Calculated properties

| crystal | space group | case | theory | remark | quadrupolar coupling constant of ⁹¹Zr [MHz] |
|---|---|---|---|---|---|
| HfZrO₄ | Pc | Al(Hf)-F(O) pair, polar orthorhombic phase, Hf and Zr in alternate (001) planes, charge -1, spin 1/2, on the O site with 2 Hf and 1 Zr at a mean 2.11 Å, about C1 symmetry, nucleus: Zr with 7 O at 2.07 to 2.26 Å, 3.52 Å from the atom with the most spin | DD-PBE0 on HSE06 geometries | not checked against measurements | -29.5 |